Computed values

[r2SCAN] Mg-substituted polar orthorhombic HfO2 with Mg on 3.12% of cation sites and 1.56% of the O sites vacant to compensate it, (001) film, equibiaxial strain 0%, one SQS realization (Hf31MgO63), lowest unconstrained path found for polarization switching in 32 f.u. (remark: not checked against measurements; the path passes a structure below both polar states): energy barrier for polarization reversal = 33.4 meV per formula unit